{"formula": "elementary step Al(CH3)Cl2* → Al(CH3)Cl* + Cl* at the Al/Sc-terminated (111) surface of Al3Sc", "xc": "rev-vdW-DF2", "transition-state Al–Cl bond length for the bond being broken [angstrom]": 2.98, "magnitude of the TS imaginary frequency with the slab atoms held fixed [1/cm]": 11, "Q_ads^TS (Bader, net) [e]": -1.10, "zero-point energy contribution to the forward activation barrier [eV]": -0.01}
{"formula": "reaction Al(Me-amd)Cl2* → Al(Me-amd)Cl* + Cl* on Al-terminated θ-CuAl2(001)", "case": "Me-amd: N,N'-dimethylacetamidinate", "xc": "rev-vdW-DF2", "transition-state Al–Cl bond length for the bond being broken [angstrom]": 3.76, "magnitude of the TS imaginary frequency with the slab atoms held fixed [1/cm]": 39, "zero-point energy contribution to the forward activation barrier [eV]": -0.02}
{"formula": "cleavage of chlorine from surface-bound AlH(CH3)Cl, with AlH(CH3) and Cl both staying adsorbed, on Al3Ti(110) terminated by aluminum", "xc": "rev-vdW-DF2", "transition-state Al–Cl bond length for the bond being broken [angstrom]": 3.07, "magnitude of the TS imaginary frequency with the slab atoms held fixed [1/cm]": 68, "Q_ads^TS (Bader, net) [e]": -1.26, "zero-point energy contribution to the forward activation barrier [eV]": -0.01}
{"formula": "cleavage of chlorine from surface-bound AlHCl, with AlH and Cl both staying adsorbed, on RuAl(100) terminated by aluminum", "xc": "rev-vdW-DF2", "transition-state Al–Cl bond length for the bond being broken [angstrom]": 3.50, "magnitude of the TS imaginary frequency with the slab atoms held fixed [1/cm]": 50, "Q_ads^TS (Bader, net) [e]": -1.28, "zero-point energy contribution to the forward activation barrier [eV]": -0.03}